IrSb (P63/mmc, #194) by PET-MAD-S 1.6 (machine-learned potential) -> formation energy -0.23 eV per atom
SrCa2Zn3 (P4/mmm, #123) by HSE06 (remark: doubtful: it includes the strain energy of another functional's geometry) -> formation energy -0.16 eV per atom
Zr2Cu3AgSi4 (C222, #21) by r2SCAN -> formation energy -0.39 eV per atom
Ni3Ag3Sn2 (R-3m, #166) by HSE06 (remark: doubtful: it includes the strain energy of another functional's geometry) -> formation energy -0.03 eV per atom
WMo2Ru5 (Fmm2, #42) by HSE06 -> formation energy -0.04 eV per atom
Zr2Pt3Se10 (C2/m, #12) by r²SCAN+D3(BJ) -> formation energy -0.87 eV per atom
LaSc3As4Te4 (Pm) by vdW-DF3-opt2 (remark: doubtful: it includes the strain energy of another functional's geometry) -> formation energy -1.08 eV per atom
LaTaO4 (lanthanum tantalate) (P2/c, #13) by MACE-MPA-0 (machine-learned potential) -> formation energy -3.43 eV per atom